1. ordered Ga0.75Al0.25As in I-42m, No. 121, (1 0 2) surface: DFT (r2SCAN) surface energy 0.8 J/m2
2. chalcopyrite GaAlAs2 in I-42d, (101) surface: DFT (r2SCAN) surface energy 1.1 J/m2
3. SnVO4 in Cmmm, No. 65, (0 2 1) surface: r2SCAN+U+rVV10 surface energy 1.2 J/m2
4. CdGaAlTe4 in I-4, (100) surface: r2SCAN+rVV10 surface energy 0.5 J/m2
5. Ti8C5 in R-3m, (0001) surface: DFT (r2SCAN) surface energy 2.6 J/m2
6. δ1-MoN, (0001) surface: DFT (r2SCAN) surface energy 1.6 J/m2
7. ordered Ga0.875Al0.125As in F-43m, No. 216, (1 1 0) surface: DFT (r2SCAN) surface energy 0.7 J/m2
8. MgSnAsP in I212121, No. 24, (1 0 1) surface: r2SCAN+rVV10 surface energy 0.9 J/m2
9. Sc5Pd2Ga5 in Immm, No. 71, (0 3 1) surface: DFT-PBEsol surface energy 1.4 J/m2
10. La3Pd4Ga4 in Immm, (112) surface: DFT (r2SCAN) surface energy 1.1 J/m2
11. AlHf6N3 in P21/m, No. 11, (1 0 0) surface: DFT (r2SCAN) surface energy 1.8 J/m2
12. SrAlGeH in P3m1, No. 156, (01-11) surface: r2SCAN+rVV10 (remark: may be polar) surface energy 1.2 J/m2
13. Ca2HfO4 in Pbca, No. 61, (1 1 0) surface: DFT (r2SCAN) surface energy 1.3 J/m2
14. Y7Ru2Te2 in Imm2, No. 44, (0 3 1) surface: DFT (r2SCAN) surface energy 0.9 J/m2
15. Gd2Ni2Zn in P4/mbm, No. 127, (1 1 0) surface: DFT (r2SCAN) surface energy 1.3 J/m2
16. AlZr3N2 in P63/mmc, No. 194, (10-10) surface: DFT (r2SCAN) surface energy 1.6 J/m2